Task: estimate the r²SCAN result for Sc4C2Bi [R-3m].
Answer: plasma frequency 3.37 eV, rms electron group velocity at EF 5.27 ×10⁵ m/s, ρ0λ product 30.5 ×10⁻¹⁶ Ω m², smallest intraband plasma frequency 1.17 eV, highest plasma frequency ωp in any direction 4.05 eV and resistivity–mean free path product along the best axis 22.7 ×10⁻¹⁶ Ω m²

Task: estimate the r²SCAN result for orthorhombic La5CoGa2 [Pbam, orthorhombic].
Answer: plasma frequency 1.93 eV, rms electron group velocity at EF 2.30 ×10⁵ m/s, ρ0λ product 32.8 ×10⁻¹⁶ Ω m², smallest intraband plasma frequency 1.64 eV, highest plasma frequency ωp in any direction 2.07 eV and resistivity–mean free path product along the best axis 30.0 ×10⁻¹⁶ Ω m²

Q: What does r²SCAN give for hexagonal BaRhCu [P-6m2, hexagonal]?
A: The plasma frequency is 2.04 eV, the rms electron group velocity at EF is 3.66 ×10⁵ m/s, the ρ0λ product is 51.3 ×10⁻¹⁶ Ω m², the smallest intraband plasma frequency is 1.87 eV, the highest plasma frequency ωp in any direction is 2.11 eV and the resistivity–mean free path product along the best axis is 43.1 ×10⁻¹⁶ Ω m².

Task: estimate the r²SCAN+rVV10 result for monoclinic Ba3Pd2Bi4 [C2/m, monoclinic].
Answer: plasma frequency 1.33 eV, rms electron group velocity at EF 3.50 ×10⁵ m/s, ρ0λ product 107 ×10⁻¹⁶ Ω m², smallest intraband plasma frequency 0.67 eV, highest plasma frequency ωp in any direction 1.61 eV and resistivity–mean free path product along the best axis 80.6 ×10⁻¹⁶ Ω m²